First-principles data

At the r2SCAN+rVV10 with HSE06 band edges level, CaGe2O5(010) on rhombohedral Al2O3(01-12), lattice match 2 shows a hole barrier from CaGe2O5 into Al2O3 of -0.712 eV and an electron barrier from Al2O3 into CaGe2O5 of -4.24 eV.
According to r2SCAN+rVV10 with HSE06 band edges, KCuO2(010) on LiZnP(110) has a hole barrier from KCuO2 into LiZnP of -2.36 eV and an electron barrier from LiZnP into KCuO2 of -1.27 eV.
According to r2SCAN+rVV10 with HSE06 band edges, I41/a SrAu2O4(110) on F-43m GaAs(110) has a hole barrier from SrAu2O4 into GaAs of -1.54 eV and an electron barrier from GaAs into SrAu2O4 of 0.278 eV.
According to r2SCAN+rVV10 with HSE06 band edges, NaHF2(11-20) on Si(110), lattice match 3 has a hole barrier from NaHF2 into Si of -6.24 eV and an electron barrier from Si into NaHF2 of 2.06 eV.